{"compound": "subsurface F interstitial in Ni-terminated δ-Ni2Si(100)", "system": "lattice setting b < a < c, 1.9 × 10¹⁴ F atoms/cm², most stable site at depth ≤ 2.15 Å", "method": "r²SCAN+rVV10 on rescaled rev-vdW-DF2 geometries", "remark": "the same calculation in rev-vdW-DF2 missed its lab check on pure metals", "E_rel with respect to F_ads [eV]": 3.51}